r2SCAN + Boltzmann transport with a constant mean free path predicts that Mg₃Co₂Ga₇ (space group #15) (r2SCAN structure, axes a < c < b) (remark: this method missed its lab check; the bands' parts of the mean Hall coefficient nearly cancel, so unequal scattering could change even its sign; so anisotropic that a polycrystal's value can lie far from the mean) has a 295 K Hall concentration (unsigned, from the mean Hall coefficient) of 6.05 ×10²² cm⁻³ and a Hall mobility per nm of mean free path at 295 K of 0.499 cm2/V·s.

r2SCAN + spin-orbit coupling + Boltzmann transport with a constant mean free path predicts that BaPt₅ (space group #191) (r2SCAN structure) (remark: the same calculation in r2SCAN missed its lab check; the mean Hall coefficient's sign depends on the scattering that is assumed; may not be converged) has a 295 K Hall concentration (unsigned, from the mean Hall coefficient) of 15.5 ×10²² cm⁻³ and a Hall mobility per nm of mean free path at 295 K of 0.239 cm2/V·s.

r2SCAN + spin-orbit coupling + Boltzmann transport with a constant mean free path gives Nb₂CS MAX phase (r2SCAN structure) (remark: the same calculation in r2SCAN missed its lab check; so anisotropic that a polycrystal's value can lie far from the mean) a 295 K Hall concentration (unsigned, from the mean Hall coefficient) of 12.7 ×10²² cm⁻³ and a Hall mobility per nm of mean free path at 295 K of 0.414 cm2/V·s.

r2SCAN + spin-orbit coupling + Boltzmann transport with a constant mean free path gives LaZn₄ (space group #63) (r2SCAN structure, axes c < a < b) (remark: the same calculation in r2SCAN missed its lab check) a 295 K Hall concentration (unsigned, from the mean Hall coefficient) of 6.75 ×10²² cm⁻³ and a Hall mobility per nm of mean free path at 295 K of 0.538 cm2/V·s.

r2SCAN + Boltzmann transport with a constant mean free path gives tetragonal Nb₅Ge₃ (r2SCAN structure) (remark: this method missed its lab check; the bands' parts of the mean Hall coefficient nearly cancel, so unequal scattering could change even its sign) a 295 K Hall concentration (unsigned, from the mean Hall coefficient) of 1.53 ×10²² cm⁻³ and a Hall mobility per nm of mean free path at 295 K of 1.86 cm2/V·s.

PBEsol + Boltzmann transport with a constant mean free path gives Na₅Sn₂ (space group #166) (r2SCAN structure) (remark: the same calculation in r2SCAN missed its lab check) a 295 K Hall concentration (unsigned, from the mean Hall coefficient) of 0.892 ×10²² cm⁻³ and a Hall mobility per nm of mean free path at 295 K of 1.95 cm2/V·s.

HSE06 + Boltzmann transport with a constant mean free path gives NiP (space group #61) (r2SCAN structure, axes a < c < b) (remark: the same calculation in r2SCAN missed its lab check; the mean Hall coefficient's sign depends on the scattering that is assumed) a 295 K Hall concentration (unsigned, from the mean Hall coefficient) of 3.28 ×10²² cm⁻³ and a Hall mobility per nm of mean free path at 295 K of 0.589 cm2/V·s.

r2SCAN + Boltzmann transport with a constant mean free path predicts that BaAu2Sn2 (space group P4/nmm) (r2SCAN structure) (remark: this method missed its lab check; so anisotropic that a polycrystal's value can lie far from the mean) has a 295 K Hall concentration (unsigned, from the mean Hall coefficient) of 2.71 ×10²² cm⁻³ and a Hall mobility per nm of mean free path at 295 K of 1.44 cm2/V·s.

r2SCAN + spin-orbit coupling + Boltzmann transport with a constant mean free path gives ScAg₄ (space group #87) (r2SCAN structure) (remark: the same calculation in r2SCAN missed its lab check) a 295 K Hall concentration (unsigned, from the mean Hall coefficient) of 2.32 ×10²² cm⁻³ and a Hall mobility per nm of mean free path at 295 K of 1.65 cm2/V·s.

HSE06 + Boltzmann transport with a constant mean free path predicts that NaAuGe (space group #44) (r2SCAN structure, axes a < b < c) (remark: the same calculation in r2SCAN missed its lab check; so anisotropic that a polycrystal's value can lie far from the mean) has a 295 K Hall concentration (unsigned, from the mean Hall coefficient) of 2.15 ×10²² cm⁻³ and a Hall mobility per nm of mean free path at 295 K of 1.51 cm2/V·s.

HSE06 + Boltzmann transport with a constant mean free path predicts that LuPdSn (space group #189) (r2SCAN structure) (remark: the same calculation in r2SCAN missed its lab check; so anisotropic that a polycrystal's value can lie far from the mean) has a 295 K Hall concentration (unsigned, from the mean Hall coefficient) of 0.655 ×10²² cm⁻³ and a Hall mobility per nm of mean free path at 295 K of 4.28 cm2/V·s.

HSE06 + Boltzmann transport with a constant mean free path gives Pd₅TlAs (space group #123) (r2SCAN structure) (remark: the same calculation in r2SCAN missed its lab check) a 295 K Hall concentration (unsigned, from the mean Hall coefficient) of 8.76 ×10²² cm⁻³ and a Hall mobility per nm of mean free path at 295 K of 0.199 cm2/V·s.

HSE06 + Boltzmann transport with a constant mean free path predicts that filled skutterudite LaOs4P12 (space group Im-3) (r2SCAN structure) (remark: the same calculation in r2SCAN missed its lab check) has a 295 K Hall concentration (unsigned, from the mean Hall coefficient) of 0.720 ×10²² cm⁻³ and a Hall mobility per nm of mean free path at 295 K of 1.93 cm2/V·s.

r2SCAN + spin-orbit coupling + Boltzmann transport with a constant mean free path predicts that HfAu (space group #129) (r2SCAN structure) (remark: the same calculation in r2SCAN missed its lab check) has a 295 K Hall concentration (unsigned, from the mean Hall coefficient) of 6.02 ×10²² cm⁻³ and a Hall mobility per nm of mean free path at 295 K of 0.694 cm2/V·s.

PBEsol + Boltzmann transport with a constant mean free path gives 1T-PtTe₂ (r2SCAN structure) (remark: the same calculation in r2SCAN missed its lab check; without dispersion, so weakly bound layers or chains may lie too far apart) a 295 K Hall concentration (unsigned, from the mean Hall coefficient) of 0.738 ×10²² cm⁻³ and a Hall mobility per nm of mean free path at 295 K of 4.04 cm2/V·s.

LAK + Boltzmann transport with a constant mean free path gives ScRuP (space group #189) (r2SCAN structure) (remark: the same calculation in r2SCAN missed its lab check; so anisotropic that a polycrystal's value can lie far from the mean) a 295 K Hall concentration (unsigned, from the mean Hall coefficient) of 0.364 ×10²² cm⁻³.

r2SCAN + spin-orbit coupling + Boltzmann transport with a constant mean free path predicts that La3Te4 (space group I-43d) (r2SCAN structure) (remark: the same calculation in r2SCAN missed its lab check; without dispersion, so weakly bound layers or chains may lie too far apart) has a 295 K Hall concentration (unsigned, from the mean Hall coefficient) of 0.472 ×10²² cm⁻³ and a Hall mobility per nm of mean free path at 295 K of 4.46 cm2/V·s.

LAK + Boltzmann transport with a constant mean free path gives LuAu₃Al₇ (space group #167) (r2SCAN structure) (remark: the same calculation in r2SCAN missed its lab check; so anisotropic that a polycrystal's value can lie far from the mean) a 295 K Hall concentration (unsigned, from the mean Hall coefficient) of 0.695 ×10²² cm⁻³ and a Hall mobility per nm of mean free path at 295 K of 3.28 cm2/V·s.

r2SCAN + spin-orbit coupling + Boltzmann transport with a constant mean free path predicts that Rh4Pb5 (space group Fmmm) (r2SCAN structure, axes a < b < c) (remark: the same calculation in r2SCAN missed its lab check) has a 295 K Hall concentration (unsigned, from the mean Hall coefficient) of 1.29 ×10²² cm⁻³ and a Hall mobility per nm of mean free path at 295 K of 1.56 cm2/V·s.

r2SCAN + Boltzmann transport with a constant mean free path gives ScPd2Ga (space group Fm-3m) (r2SCAN structure) (remark: this method missed its lab check; the lattice has imaginary phonons at 295 K in one or more functionals) a 295 K Hall concentration (unsigned, from the mean Hall coefficient) of 6.01 ×10²² cm⁻³ and a Hall mobility per nm of mean free path at 295 K of 1.09 cm2/V·s.

HSE06 + Boltzmann transport with a constant mean free path gives Pd₅InSe (space group #123) (r2SCAN structure) (remark: the same calculation in r2SCAN missed its lab check) a 295 K Hall concentration (unsigned, from the mean Hall coefficient) of 1.07 ×10²² cm⁻³ and a Hall mobility per nm of mean free path at 295 K of 2.63 cm2/V·s.

LAK + Boltzmann transport with a constant mean free path gives NaPb3 (space group Pm-3m) (r2SCAN structure) (remark: the same calculation in r2SCAN missed its lab check) a 295 K Hall concentration (unsigned, from the mean Hall coefficient) of 6.01 ×10²² cm⁻³ and a Hall mobility per nm of mean free path at 295 K of 1.02 cm2/V·s.

r2SCAN + Boltzmann transport with a constant mean free path gives Cu2Sb (space group P4/nmm) (r2SCAN structure) (remark: this method missed its lab check) a 295 K Hall concentration (unsigned, from the mean Hall coefficient) of 5.10 ×10²² cm⁻³ and a Hall mobility per nm of mean free path at 295 K of 1.05 cm2/V·s.

r2SCAN + Boltzmann transport with a constant mean free path predicts that Pd₅AlI₂ (space group #139) (r2SCAN structure) (remark: this method missed its lab check; without dispersion, so weakly bound layers or chains may lie too far apart; so anisotropic that a polycrystal's value can lie far from the mean) has a 295 K Hall concentration (unsigned, from the mean Hall coefficient) of 1.71 ×10²² cm⁻³ and a Hall mobility per nm of mean free path at 295 K of 0.861 cm2/V·s.

r2SCAN + Boltzmann transport with a constant mean free path predicts that RhZn (space group Pm-3m) (r2SCAN structure) (remark: this method missed its lab check) has a 295 K Hall concentration (unsigned, from the mean Hall coefficient) of 3.93 ×10²² cm⁻³ and a Hall mobility per nm of mean free path at 295 K of 2.16 cm2/V·s.

PBEsol + Boltzmann transport with a constant mean free path predicts that Rh₂Ge (space group #62) (r2SCAN structure, axes b < a < c) (remark: the same calculation in r2SCAN missed its lab check) has a 295 K Hall concentration (unsigned, from the mean Hall coefficient) of 5.36 ×10²² cm⁻³ and a Hall mobility per nm of mean free path at 295 K of 0.823 cm2/V·s.

HSE06 + Boltzmann transport with a constant mean free path gives La₃B₂N₄ (space group #71) (r2SCAN structure, axes a < b < c) (remark: the same calculation in r2SCAN missed its lab check; so anisotropic that a polycrystal's value can lie far from the mean) a 295 K Hall concentration (unsigned, from the mean Hall coefficient) of 1.40 ×10²² cm⁻³ and a Hall mobility per nm of mean free path at 295 K of 0.976 cm2/V·s.

r2SCAN + Boltzmann transport with a constant mean free path predicts that L12 Pd₃Pb (r2SCAN structure) (remark: this method missed its lab check) has a 295 K Hall concentration (unsigned, from the mean Hall coefficient) of 0.102 ×10²² cm⁻³ and a Hall mobility per nm of mean free path at 295 K of 9.84 cm2/V·s.

LAK + Boltzmann transport with a constant mean free path gives NaAg₂ (space group #227) (r2SCAN structure) (remark: the same calculation in r2SCAN missed its lab check) a 295 K Hall concentration (unsigned, from the mean Hall coefficient) of 3.75 ×10²² cm⁻³ and a Hall mobility per nm of mean free path at 295 K of 1.25 cm2/V·s.

r2SCAN + Boltzmann transport with a constant mean free path gives LaRhIn₂ (space group #63) (r2SCAN structure, axes a < c < b) (remark: this method missed its lab check; the bands' parts of the mean Hall coefficient nearly cancel, so unequal scattering could change even its sign) a 295 K Hall concentration (unsigned, from the mean Hall coefficient) of 4.84 ×10²² cm⁻³ and a Hall mobility per nm of mean free path at 295 K of 0.650 cm2/V·s.

r2SCAN + Boltzmann transport with a constant mean free path gives LiPdIn₂ (space group #225) (r2SCAN structure) (remark: this method missed its lab check) a 295 K Hall concentration (unsigned, from the mean Hall coefficient) of 3.73 ×10²² cm⁻³ and a Hall mobility per nm of mean free path at 295 K of 1.38 cm2/V·s.

HSE06 + Boltzmann transport with a constant mean free path predicts that Cs₅Hg₁₉ (space group #87) (r2SCAN structure) (remark: the same calculation in r2SCAN missed its lab check) has a 295 K Hall concentration (unsigned, from the mean Hall coefficient) of 0.195 ×10²² cm⁻³ and a Hall mobility per nm of mean free path at 295 K of 6.85 cm2/V·s.